Calculations on LaTiGe in P4/nmm with DFT (PBE) yield a density of electronic states g(E) within roughly 0.2 eV on either side of the Fermi level of 1.220 states/eV per atom, a near-EF spin polarization of -5.06 % and a maximum local spin moment of 0.173 Bohr magnetons. With DFT (PBEsol), we obtain for Au3CuNi2Sn2 in Amm2 a density of electronic states g(E) within roughly 0.2 eV on either side of the Fermi level of 0.476 states/eV per atom. With DFT (PBEsol), we obtain for FeCo2Si6 in P-3m1 (ε_[0001] = -1%, uniaxial) a cell parameter a of 3.771 Å, a lattice constant c of 9.157 Å, a volumetric mass density of 5.041 g/cm3, an average nearest-neighbor distance of 2.294 Å, a shortest Co–neighbor distance in the first coordination shell of 2.287 Å and a longest Co–neighbour distance in the first coordination sphere of 2.313 Å. With PET-OMat-S (machine-learned potential), we obtain for Hf2Nb2TiC5 in I4mm a lowest optical-branch frequency at the BZ center (negative for an imaginary mode) of 97.58 cm^-1. With DFT (PBEsol), we obtain for ordered Mo0.5W0.5O3 in P4/mmm (biaxially strained by +1% in the (001) plane) a calculated direct gap Eg,dir of 0.168 eV. Calculations on Ta3SnS6 in P6_3/mcm with CHGNet 0.3.0 (machine-learned potential) yield a volume per atom of 21.3 Å³ per atom. With DFT (LDA), we obtain for Ga5PAs2Sb2 in R3m a volume per atom of 23.8 Å³ per atom. With PET-OMat-S (machine-learned potential), we obtain for Al2PSb in R3m (on the lattice of Al2PAs) a lowest optical-branch frequency at the BZ center (negative for an imaginary mode) of 39.91 cm^-1. Calculations on HfNiSi2 in Pmma (12 GPa) with PET-MAD-S 1.6 (machine-learned potential) yield a volume per atom of 13.6 Å³ per atom. With hybrid DFT (HSE06), we obtain for a freestanding sheet of BiSbSe2Te (uniaxially strained by +2% along a shortest lattice vector) (remark: doubtful) an ionization energy of 5.96 eV. Calculations on RuAg in P6_3/mmc with DFT (LDA) yield a density of electronic states g(E) within roughly 0.2 eV on either side of the Fermi level of 1.401 states/eV per atom and a mean Fermi velocity ⟨vF⟩ of 3.216 10⁵ m/s. Calculations on ordered Cd0.5Hg0.5S0.5Te0.5 in P2 with PET-OMat-S (machine-learned potential) yield a volume per atom of 28.3 Å³ per atom.